{"compound": "hafnium molybdenum carbide (HfMoC)", "space_group": "No. 157", "system": "B_C center (site 1 of 2), 1 in 9", "method": "PET-OMat-S (machine-learned potential)", "substitution energy E_sub [eV]": 0.6}
{"compound": "molybdenum boride (Mo3B2)", "space_group": "No. 127", "system": "B_i⁰ center, 30-atom cell", "method": "PBE", "D(E) averaged from about 0.4 eV below to about 0.4 eV above E_F [states/eV per atom]": 0.534}
{"compound": "Ag4BC3", "space_group": "P-6m2", "method": "SevenNet-0 (machine-learned potential)", "heat of formation [eV atom⁻¹]": 0.5}
{"compound": "Ga2AlPAs2", "space_group": "P3m1", "system": "(11-20) surface, 4.0 Å film", "method": "PBE", "CBM depth below vacuum [eV]": 3.7}
{"compound": "hafnium titanium nitride (HfTiN)", "space_group": "No. 65", "system": "(010) facet, 3.7 Å film", "method": "MACE-MPA-0 (machine-learned potential)", "specific surface energy [J m-2]": 2.2}
{"compound": "YCrO3", "space_group": "Pnma", "system": "(100) surface, 5.6 Å film", "method": "r²SCAN", "remark": "not the ground state", "net spin moment [Bohr magnetons per atom]": 0.6}
{"compound": "Ta5NbN6", "space_group": "P-6", "system": "neutral N vacancy, 36-atom cell", "method": "PBE", "D(E) averaged from about 0.4 eV below to about 0.4 eV above E_F [states/eV per atom]": 0.190}
{"compound": "Cd5SSe4", "space_group": "Imm2", "method": "PET-OMat-S (machine-learned potential)", "heat of formation [eV atom⁻¹]": -0.6}
{"compound": "CHf2N", "space_group": "No. 12", "system": "(010) facet, 8.1 Å film", "method": "r²SCAN", "remark": "doubtful: it includes the strain energy of another functional's geometry", "specific surface energy [J m-2]": 3.4}
{"compound": "SrCaRu2O6", "space_group": "Amm2", "system": "neutral O vacancy (site 2 of 4), 30-atom cell, from the pure elements", "method": "MACE-MPA-0 (machine-learned potential)", "ΔE_f [eV]": 3.7}
{"compound": "indium gallium aluminum phosphide (InGaAlP3)", "space_group": "No. 156", "system": "(11-20) facet, 5.9 Å film", "method": "MS2", "CBM depth below vacuum [eV]": 4.9}
{"compound": "lead monoxide", "space_group": "No. 31", "system": "sheet, 2 layers", "method": "PBE+D3(BJ)", "ionisation energy [eV]": 4.6}